PBE+U gives cubic perovskite RbMnF3 in Pm-3m (on the lattice of KMnF3) a magnetic moment of 0.00 μB/atom.
PET-OMAD-S+D3(BJ) (machine-learned potential) gives B6AlSb7 in Cm (+2.4% uniaxial strain along [100], other dimensions held) an energy relative to the unstrained cell of 5.446 meV/atom and a uniaxial stress, positive in tension of 3.842 GPa.
PBE+D3(BJ) predicts that WVS₂Te₂ in P3m1 has a formation energy of -0.53 eV/atom.
DFT (LDA) predicts that ordered PbS₀.₅Se₀.₅ in P4/mmm has a volume of 26.2 Å³/atom.
DFT (PBEsol) predicts that RuBC in P-6m2 (on the lattice of FeBC) has a density of states within about 0.2 eV of the Fermi level of 0.776 states/eV per atom and a mean Fermi velocity of 3.959 10⁵ m/s.
rVV10 predicts that SiSBr₂ in C2/m has a volume of 26.6 Å³/atom.
MACE-MPA-0 (machine-learned potential) predicts that MnAuAl₄ in I422 has a volume of 16.2 Å³/atom.
WC gives Li2AgF3 in C2/m a calculated smallest direct gap of 2.058 eV.